{"formula": "barite-type RbClO4", "case": "(0 0 1)-oriented surface", "xc": "DD-RSH-CAM, as a correction to r2SCAN+rVV10", "ionisation energy by DD-RSH-CAM [eV]": 10.91, "electron affinity by DD-RSH-CAM [eV]": -0.68}
{"formula": "Ra2Pa2O7", "sg": "Imma, no. 74", "xc": "DFT-r2SCAN", "surface energy of the lowest termination of (001) [J/m²]": 0.90}
{"formula": "Na2TcN", "sg": "Immm, no. 71", "xc": "DFT-HSE06", "computed band gap [eV]": 0.00}
{"formula": "Rb2HI", "sg": "R-3m, no. 166", "xc": "r2SCAN+rVV10", "bulk modulus [GPa]": 11}
{"formula": "Ca2IrSi3", "sg": "P6/mmm, no. 191", "xc": "DFT-r2SCAN", "shear modulus [GPa]": 49, "Young's modulus [GPa]": 121}
{"formula": "TlGa5(OH)6F12", "sg": "P-1", "xc": "DFT-r2SCAN", "volume [Å³/atom]": 9.7}
{"formula": "CaCu5V2O12", "sg": "Pn-3, no. 201", "case": "(1 0 0)-oriented surface", "xc": "DFT-r2SCAN", "surface energy [J/m2]": 0.94}
{"formula": "SnSO4", "sg": "Pnma, no. 62", "case": "(0 1 1)-oriented surface", "xc": "r2SCAN+rVV10", "remark": "the crystal distorts in a learned potential", "semilocal ionisation energy [eV]": 6.52, "semilocal electron affinity [eV]": 2.08}
{"formula": "Li12Mg3Hf2Zr7N18", "sg": "Cm, no. 8", "case": "(0 1 0)-oriented surface", "xc": "DFT-r2SCAN", "ionization energy [eV]": 4.02}
{"formula": "K2PaCl6", "sg": "P21/c, no. 14", "xc": "r2SCAN+rVV10", "density [g/cm³]": 3.15, "energy above competing phases [meV/atom]": -49, "cohesive energy [eV/atom]": 4.18}
{"formula": "Co4Al3Si", "sg": "P4/mmm", "xc": "DFT-r2SCAN", "largest atomic moment [μB]": 0.73, "magnetisation [T]": 0.21, "size of the spin polarisation at Fermi level [%]": 54, "lead of parallel spins over the best other order [meV per magnetic atom]": 7}
{"formula": "LiC5", "sg": "Cmmm, no. 65", "xc": "DFT-r2SCAN", "net moment [μB/atom]": 0.00}
{"formula": "Cu3SiTe4", "sg": "I-42m, no. 121", "xc": "HSEsol", "volume [Å³/atom]": 25.0}
{"formula": "Ba2ErNbO6", "sg": "I4/m, no. 87", "xc": "DFT-r2SCAN", "volume [Å³/atom]": 14.9}
{"formula": "Y23Fe8SbO48", "sg": "P1, no. 1", "case": "(0 1 0)-oriented surface", "xc": "DFT-r2SCAN", "surface energy [J/m2]": 0.69}
{"formula": "Tl12Ru12O41", "sg": "P3m1", "xc": "DFT-r2SCAN", "mass that the first step gives off as O2 [%]": 0.2}
{"formula": "Cu4ScIn3Si4S16", "sg": "P-4, no. 81", "xc": "DFT-r2SCAN", "electronic permittivity by r2SCAN": 6.20}
{"formula": "Ti3Te2O12", "sg": "P321, no. 150", "xc": "DFT-r2SCAN", "net moment [μB/atom]": 0.00}
{"formula": "Tb6InSi2", "sg": "Immm, no. 71", "case": "(1 1 0)-oriented surface", "xc": "DFT-r2SCAN", "work function [eV]": 3.57}
{"formula": "half-Heusler TiCoSb", "case": "ion: H, by: interstitial, charge: 1, directions: 1", "xc": "r2SCAN (on a learned potential's structures, which DFT didn't relax again where its forces were small, with any size correction from that potential's own relaxations)", "migration barrier for interstitial H⁺ along the easiest path [eV]": 1.07}
{"formula": "Ca9Sb2Te6", "sg": "P-31m", "xc": "r2SCAN+rVV10", "volume [Å³/atom]": 34.4}
{"formula": "CsAg2PaTe2S2", "sg": "C2/m, no. 12", "xc": "r2SCANh", "computed least direct gap [eV]": 1.07, "computed band gap with spin-orbit coupling [eV]": 0.67, "density [g/cm³]": 5.95, "energy above competing phases [meV/atom]": 14}
{"formula": "La6Nd4Ir23", "sg": "C2/m, no. 12", "xc": "DFT-r2SCAN", "energy above competing phases [meV/atom]": 40}
{"formula": "Ag10Te", "sg": "Cmcm, no. 63", "xc": "r2SCAN+rVV10", "net moment [μB/atom]": 0.00}